DFT results

At the HSE06//r²SCAN+rVV10 level, a rearranged form of fluorinated rutile TiO2(110), with terminal F and bridging F, after replacing 5.2 O per nm² by 2 F each (1.15 nm² cell) (remark: a rebuilt layer, which a real surface needn't reach; sensitive to the slab's thickness) shows a highest occupied level of the slab's upper half (relative to vacuum) of -10.47 eV and a lowest unoccupied level of the slab's upper half (relative to vacuum) of -5.91 eV.
At the rev-vdW-DF2 level, adsorbed N(CH$_3$)$_2$ on the Ni/Si-terminated (111) surface of NiSi (1.16 nm² cell) (remark: not checked against measurements; the surface itself rearranges; a forced packing, past saturation) shows a mean formation energy per adsorbate (6.0 per nm², against CH4(g), NH3(g) and H2(g)) of 1.59 eV and a mean formation energy per adsorbate (6.9 per nm², against CH4(g), NH3(g) and H2(g)) of 2.06 eV.
According to HSE06, a Sn-for-W substitution (SnW) in 2H-tungsten disulfide (P6$_3$/mmc, #194) (remark: a lower state may be missing) has a highest stable charge of 0.00 e.
According to r2SCAN, a Zn atom (bonded to 4 O; 3.12 Å from the defect) at an O vacancy (charge 0; the missing O was bonded to 2 In and 1 Zn; nearest metals Zn at 1.7 Å, In at 1.8 Å, In at 2.2 Å, Zn at 2.7 Å and Zn at 3.1 Å) in InGaZnO$_4$ (amorphous) (remark: such values missed their lab check; a learned potential made the glass) has a quadrupole coupling C_Q of ⁶⁷Zn of -33.7 MHz and a field-gradient asymmetry η of 0.32.
According to HSE06, an As-for-O substitution (AsO) in β-gallium(III) oxide (on the O site with 3 Ga neighbours at a mean 1.91 Å, net spin 0 μB at charge +1 and 1 μB at charge 0, in a metastable form at charge +1) (remark: a lower electronic state was found; one charge is never the lowest (negative U); one vibration describes it poorly; from an extrapolated curve; such barriers missed their lab check, and real ones can be far lower) has a Marcus capture barrier (electron capture at charge +1) of 0.04 eV.
At the transition-state theory on rev-vdW-DF2//r²SCAN+rVV10 level, the reaction HfCp2Me2 → Hf(C5H5)2Me* + Me* (HfCp2Me2 = bis(cyclopentadienyl)dimethylhafnium) at a full inhibitor layer of acetic acid (bound by AcOH → C2H3O2* + ½ H2; 7.4 per nm²), less one molecule per cell, on bare W(110) (1.48 nm² cell, gas at 10 Pa) (remark: not checked against measurements; from a constrained structure, not a true saddle; the final products' energy is unknown; the inhibitors move aside, over an unknown barrier; with estimated vibrations) shows a log10 of the net rate per site in s⁻¹, ignoring competing reactions (150 °C) of -64.1, a log10 of the net rate per site in s⁻¹, ignoring competing reactions (250 °C) of -52.6 and a log10 of the net rate per site in s⁻¹, ignoring competing reactions (350 °C) of -44.8.
According to r2SCAN, Nb on Sn's site next to Zn on Sn's site in rutile SnO2 (P42/mnm) (charge -1, atom: Zn with 6 O at 2.04 to 2.32 Å, part of the defect) has a Bader charge of Zn (ground state) of 1.42 e.
At the r²SCAN-D4//rev-vdW-DF2 level, the sublimation 1/2 Ga2(OSiMe3)2Cl4(s) → GaC3Cl2H9OSi(g) (molecular crystal, space group P21/c, 2 formula units per primitive cell, hypothetical packing copied from the Al analogue) (remark: the same calculation in rev-vdW-DF2 missed its lab check on differences between like compounds) shows a static sublimation energy (no vibrations) of 169.7 kJ/mol and a sublimation enthalpy at 298 K of 164.5 kJ/mol.